With GGA-PBE, we obtain for a 2D sheet of GaTe (+0.8% in-plane biaxial strain) (remark: without LO-TO splitting) a highest Γ-point phonon frequency of 273 cm-1.